Simulation summary

Fe4Ni3Si (space group Immm) by DFT-r2SCAN → Drude plasma frequency 5.09 eV, √⟨v_F²⟩ 4.44 ×10⁵ m/s, resistivity–mean free path product (ρλ) 11.8 ×10⁻¹⁶ Ω m², minimum unscreened plasma frequency 4.52 eV, max. plasma freq. 5.70 eV, ρλ product along the best axis 9.03 ×10⁻¹⁶ Ω m²
Pd2CuGa6 (space group P-3m1) by DFT-r2SCAN → average QTAIM charge of Pd -0.94 e, average QTAIM charge of Cu -0.50 e, average QTAIM charge of Ga 0.40 e